DFT results

- Si (Fd-3m), interstitial Ta at the 90° Shockley partial, Burgers vector 1/6⟨112⟩, line along ⟨110⟩, glide plane (111), core structure: glide set, with the double-period reconstruction, one defect per 15.4 Å of line: r²SCAN (remark: this method missed its lab check) dislocation binding energy for a Fermi level 0.07 eV above the valence band maximum, positive if attractive 0.71 eV, dislocation binding energy for a Fermi level 0.59 eV above the valence band maximum, positive if attractive 0.80 eV
- elementary step Mo(NH)* → MoN* + H* on β-Mo$_{2}$N(001) (Mo/N termination): RPBE//rev-vdW-DF2 (remark: this method puts whole depositions too far uphill; the program warned about an electronic state) Δ$_{r}$E for separately adsorbed species -0.07 eV
- low-density amorphous InGaZnO$_{4}$ (4.75 g/cm³), In atom (bonded to 5 O and 1 H; to 6 O without the defect; 2.28 Å from the defect) at an O vacancy holding one H (charge +1; as H on metal; the missing O was bonded to 2 In and 1 Ga; nearest metals Ga at 1.8 Å, In at 2.3 Å, In at 2.4 Å, Ga at 3.3 Å and Zn at 3.4 Å): LAK on r2SCAN geometries (remark: such values missed their lab check, which had only other elements; a learned potential made the glass; the sign means little, as η is near 1) quadrupole coupling constant C_Q of ¹¹⁵In -163 MHz
- amorphous ZrO2, one Ar atom, at one cell's bottleneck, in a ring of 5 Zr and 5 O atoms, centred 1.74 Å from the nearest atom of the undisturbed glass, closest contact Ar to O 2.36 Å: PBE0-D3(BJ) on r2SCAN+rVV10 geometries (remark: not checked against measurements; a learned potential made the glass; bonds of the glass change; a lower path may be missing) permeation barrier (highest point on the lowest-barrier path through the glass, relative to the free gas) 5.77 eV, percolation barrier for diffusion through the glass, measured from the deepest site 4.49 eV
- amorphous multicomponent oxide with In, Ga and Zn cations in a mole ratio of 4:2:3, Zn atom (bonded to 4 O; 3.20 Å from the defect) at an O vacancy (charge 0; the missing O was bonded to 1 In and 2 Ga; nearest metals Ga at 1.5 Å, In at 1.7 Å, Ga at 2.9 Å, In at 3.0 Å and Zn at 3.2 Å): HSE06 on r2SCAN geometries (remark: such values missed their lab check; a learned potential made the glass) C_Q(⁶⁷Zn) 20.6 MHz
- oxygen vacancy complexed with sulfur in the vicinity of the interface of amorphous Al$_{2}$O$_{3}$ with bixbyite-type In$_{2}$O$_{3}$(001), distance from interface 1 into the amorphous Al$_{2}$O$_{3}$: 0.1 Å: HISS (remark: one site in one model; a metastable level in HSE06; the same calculation in HSE06 missed its lab check) ε(+2/+1) relative to the valence band maximum of bixbyite In$_{2}$O$_{3}$ 2.98 eV, ε(+1/0) relative to the valence band maximum of bixbyite In$_{2}$O$_{3}$ 1.90 eV
- cyclo[C(CHCH3)CHCHCHCH] adsorbed on Al-terminated RuAl(100) precovered with 7.4 Al per nm², surface cell area 1.07 nm²: rev-vdW-DF2 (remark: an adsorbed state may be short-lived) adsorbate net charge from Bader charge analysis -1.55 e, adsorption-induced work function change -0.37 eV, largest harmonic frequency of the adsorbed species 3130 cm-1
- the aqueous cleavage of the Si-H bond of SiH(SiH3)2-H (a cluster model of silicon) by F⁻, 2 further explicit waters, etchant at 1 mol/L, associative path: PBE0-D3(BJ)/SMD//B3LYP-D4 (remark: this method missed its lab check; the change with temperature is unreliable) log10 of the per-bond transition state theory rate in s⁻¹ at 80 °C in 1 M etchant -4.4
- polar o-phase (Pca21) Hf$_{0.5}$Zr$_{0.5}$O$_{2}$ (001) film with 6 layers of metal ions and vacuum on both sides, polar c axis, layer-by-layer Hf/Zr ordering, coverage of 2 H$_{2}$O on each face with 1 H⁺ relocated from the positive to the negative face, both per 26 Å²: HSE06 on r2SCAN+rVV10 geometries (remark: not checked against measurements; sensitive to the arrangement of H; the k-mesh can miss a band edge) χ (bulk CBM, P⁺ surface) 1.07 eV, bulk-referenced electron affinity (negative polarization face) 0.41 eV
- bare (010) surface of NiSi (space group Pnma, b < a and b < c), F atom (in F5Mo; bonded to Mo; one of 2 alike) of reacted MoF6 (split into F4Mo (on Ni and Si) and 2 × F (on Si)), at a coverage of 0.89/nm²: r2SCAN ΔSCF on r2SCAN+rVV10 geometries (remark: not checked against measurements; the thin slab distorts; the surface is metastable, as it has a lower form; other products may be lower) chemical shift of the fluorine 1s binding energy relative to fluorine bonded to molybdenum in MoF$_{6}$ vapour, corrected by adding the work function of the adsorbate-free surface -4.88 eV, initial-state component of the F 1s binding energy shift with respect to F bound to Mo in gaseous MoF$_{6}$, vacuum-referenced by adding the adsorbate-free surface's work function -2.06 eV, final-state contribution to the F 1s core-level shift relative to F bonded to Mo in gas-phase MoF$_{6}$, with the work function of the adsorbate-free surface added -2.82 eV
- reaction of SiH$_{2}$Cl$_{2}$ with N$_{2}$H$_{4}$ to form SiHCl$_{2}$NHNH$_{2}$ and H$_{2}$ in the gas phase: transition-state theory with Eckart tunneling on PW6B95-D3(BJ)//ωB97X-D3(BJ) (remark: the same calculation in ωB97M-V missed its lab check on rates) log10(k$_{∞}$/cm³ molecule⁻¹ s⁻¹) at 100 °C -31.4, log10(k$_{∞}$/cm³ molecule⁻¹ s⁻¹) at 200 °C -28.0, log10(k$_{∞}$/cm³ molecule⁻¹ s⁻¹) at 300 °C -25.6, log10(k$_{∞}$/cm³ molecule⁻¹ s⁻¹) at 400 °C -23.8
- cyclo[CH(O)CHCHCHCHCH]_ad + O_ad → cyclo[CCHCH(O)CHCHCH]_ad + OH_ad on the (111) surface of Ir: non-spin-polarized r2SCAN+rVV10//rev-vdW-DF2 in VASP (remark: the same calculation in rev-vdW-DF2 missed its lab check; these minima needn't be the lowest) forward energy barrier measured from the nearest reactant-side minimum along the reaction path 1.741 eV, reverse barrier from the local minimum just after the transition state 0.882 eV
- wurtzite GaN with Ca on 8.33% of the cation sites and Hf on 8.33% of the cation sites, (0001) film at +2% biaxial strain, one quasi-random Ga40Ca4Hf4N48 cell: r2SCAN+rVV10 (Z*$_{11}$ + Z*$_{22}$)/2 of Ga, mean, with axis 3 along c 2.70 e, mean Born dynamical charge of Ga along [0001] or [001] (c axis) 2.80 e, (Z*$_{11}$ + Z*$_{22}$)/2 of Ca, mean, with axis 3 along c 2.14 e, mean Born dynamical charge of Ca along [0001] or [001] (c axis) 2.40 e, (Z*$_{11}$ + Z*$_{22}$)/2 of Hf, mean, with axis 3 along c 3.51 e, mean Born dynamical charge of Hf along [0001] or [001] (c axis) 4.31 e
- gas-phase dissociation ZrCl4(NMe3)⁺ (in loosely held pieces) → ZrCl4 + NMe3⁺: ωB97M-V//ωB97X-D3(BJ) (remark: not checked against measurements) E$_{diss}$ at 0 K 0.30 eV
- α-quartz silicon dioxide, defect pair of a H interstitial defect and an As atom occupying a Si lattice site, charge +1, spin 1/2, about C1 symmetry, nucleus: As with 4 O at 1.71 to 2.20 Å, part of the defect and with the most spin: PBEsol on HSE06 geometries (remark: this charge is never the stable one; the isotropic part lacks core polarization; in a test radical the isotropic part was over 25% off the all-electron value) isotropic hyperfine coupling to arsenic-75 3823 MHz, axial component T of the As-75 hyperfine tensor (A∥ = a$_{iso}$ + 2T) 88.7 MHz
- dissociative electron attachment to gas-phase ClO$_{2}$ yielding O⁻ and ClO: ωB97M-V//ωB97X-D3(BJ) (remark: not checked against measurements) thermochemical onset at 0 K 0.95 eV
- the gas-phase dissociative ionization e⁻ + LuF2 → LuF + F⁺ + 2 e⁻: PBE0-D3(BJ)//ωB97X-D3(BJ) (remark: not checked against measurements) thermochemical onset at 0 K 23.23 eV
- bcc wolfram, Be substitutional: r²SCAN (remark: the same calculation in PBEsol missed its lab check) diagonal component of the isotropic elastic dipole tensor, P$_{11}$ = P$_{22}$ = P$_{33}$ (positive for lattice expansion) -9.2 eV
- amorphous indium-zinc oxide (1:3 In:Zn), Zn atom (bonded to 4 O; 3.87 Å from the defect) at an O vacancy (charge +2; the missing O was bonded to 3 In and 1 Zn; nearest metals Zn at 1.7 Å, In at 2.6 Å, In at 2.7 Å, In at 2.8 Å and Zn at 3.2 Å): HSE06 on r2SCAN geometries (remark: such values missed their lab check; a learned potential made the glass; includes a lasting rearrangement of the glass) C_Q(⁶⁷Zn) 21.1 MHz
- CNH$_{2}$* dissociation into NH$_{2}$* and C* on the Si-terminated CoSi$_{2}$(111) surface: harmonic transition-state theory on rev-vdW-DF2 (remark: this method missed its lab check on barriers) log10(k$_{1}$/s⁻¹), forward step, T = 200 °C -3.2, log10(k$_{1}$/s⁻¹), forward step, T = 300 °C -0.4, log10(k$_{1}$/s⁻¹), forward step, T = 400 °C 1.6
- gaseous MnS, name: manganese monosulfide: ωB97X-D3(BJ) vibrational zero-point energy 0.033 eV, harm. freq. 532 cm-1
- a-Si$_{3}$N$_{4}$ (NH$_{2}$ areal density = 4.3 nm⁻², NH areal density = 4.3 nm⁻²), etch step (*N)3Si(NH2) + HF(g) → (*N)3SiF + NH3(g) (HF replacing NH2), reacting Si initially has N nearest neighbors at 1.72, 1.75, 1.77 and 1.77 Å and loses its bond to the one at 1.72 Å, 1.16 nm² cell: transition-state theory on rev-vdW-DF2//r2SCAN+rVV10 (remark: r2SCAN+rVV10 missed its lab check on barriers; its edge-sharing tetrahedra may be unusually reactive; one patch of a glass that a learned potential made; one site of one small amorphous model; the surface is metastable, as it has a lower form) common logarithm of the rate in s⁻¹ per empty site for crossing the barrier from the gas at 1 Torr and 250 °C 1.0, common logarithm of the rate in s⁻¹ per empty site for crossing the barrier from the gas at 1 Torr and 600 °C 1.4, log base 10 of the per-second reaction rate constant of the adsorbed species at 25 °C -5.2, log base 10 of the per-second reaction rate constant of the adsorbed species at 250 °C 2.3, log base 10 of the per-second reaction rate constant of the adsorbed species at 600 °C 6.2
- Si-terminated fluorite CoSi2(111) / about 5 Å of melt-quenched TaN / Si-terminated fluorite CoSi2(111) junction, energy minimum of 3 small configurations, bottom-up stacking, close-packed rows parallel, lead orientations aligned: LAK + Landauer transport (remark: the same calculation in r2SCAN missed its lab check on sharp joins of pure metals; a learned potential made the glass; the film has reacted with the leads) resistance-area product 4.28 fΩ m², electron reflection coefficient R (mean) 77.8 %, Landauer conductance divided by cross-sectional area 0.1818 ×10¹⁵ S/m²
- anatase TiO2 (I41/amd), Al on Ti's site next to interstitial H, charge 0, C1 symmetry, local vibrational mode: the 2nd highest of 2, a bend or wag of H across its bond to O: RPBE at r2SCAN's lattice wave number within the harmonic approximation 950 cm-1
- aqueous reaction between the H$_{2}$F$_{3}$⁻ anion and Si(SiH$_{3}$)$_{3}$-H (a cluster analogue of silicon) that breaks the Si–H bond, 3 additional explicit H₂O, etchant at 1 mol L⁻¹, associative reaction path: ωB97M-V/SMD//B3LYP-D4 (remark: this method missed its lab check; the change with temperature is unreliable) ΔG‡(80 °C, largest rise from reactants or any earlier minimum) 97.6 kJ/mol, log10 of the per-bond transition state theory rate in s⁻¹ at 80 °C in 1 M etchant -1.6
- bare Cu(111) substrate, ordered monolayer of the thiol C6HF5S (R-SH → RS* + ½ H2, R = pentafluorophenyl), molecules packed at 3.64 per nm², 2 to a cell: r2SCAN+rVV10 on rev-vdW-DF2 geometries (remark: not checked against measurements; without the metal adatoms that real thiolates bind) per-molecule reaction energy ΔE$_{r}$ (from the uncoated surface and gaseous reactant, ΔE$_{r}$ < 0 favorable) -1.67 eV
- gas-phase reaction [RhCl(CO)2]2 → 2 RhCl(CO)2: a collision-limit estimate on ωB97M(2)//PBE0-D3(BJ) (remark: not checked against measurements) log10 of an upper bound on the high-pressure rate constant in s⁻¹ at 200 °C -8.8, log10 of an upper bound on the high-pressure rate constant in s⁻¹ at 300 °C -3.7, log10 of an upper bound on the high-pressure rate constant in s⁻¹ at 400 °C -0.1
- the gas-phase ion-pair formation e⁻ + PH2(NHtBu) → PH(NHtBu)⁺ + H⁻ + e⁻: ωB97M-V//ωB97X-D3(BJ) (remark: not checked against measurements) thermochemical onset at 0 K 9.00 eV
- the aqueous cleavage of the Si-H bond of SiF3-H by F⁻, 3 further explicit waters, etchant at 1 mol/L, associative path: r2SCAN-D4/SMD//B3LYP-D4 (remark: this method missed its lab check; no saddle was found, so a constrained structure stands in for it) first transition-state free energy referenced to the reactants at infinite separation (silicon–fluorine bond formation, 25 °C) 28.2 kJ/mol
- TiN(111), with a full layer of O in the places of the next N, and H on one O in three, reaction C5H13O2Si* + H* → C3H8 + C2H6O2Si* at a full inhibitor layer of trimethoxy(propyl)silane (bound by Si(nPr)(OMe)3 + H* → SiC5H13O2* + CH4O; 1.8 per nm²), 1.62 nm² cell: RPBE//r2SCAN+rVV10 (remark: r2SCAN+rVV10 missed its lab check on layers' densities and losses; a higher saddle may lie on the way) energy barrier to reaction 1.86 eV
- Al adatom on a free-standing 1T-PtS$_{2}$ monolayer containing a single top-layer S vacancy, as-landed position, atom supplied from below: r2SCAN+rVV10 (remark: this method missed its lab check) height relative to the layer mid-plane (negative below) -2.32 Å
- the reaction Rh(CH2CHCCH2)(Cp)* → Rh(Cp)* + CH2CHCCH2* on Rh(211): harmonic transition-state theory on optB88-vdW//rev-vdW-DF2 (remark: the same calculation in rev-vdW-DF2 missed its lab check on barriers) log10(k$_{1}$/s⁻¹), forward step, T = 200 °C 12.4, log10(k$_{1}$/s⁻¹), forward step, T = 300 °C 12.5, log10(k$_{1}$/s⁻¹), forward step, T = 400 °C 12.5, log10(k$_{rev}$/s⁻¹) at 300 °C, per site at unit coverages 11.0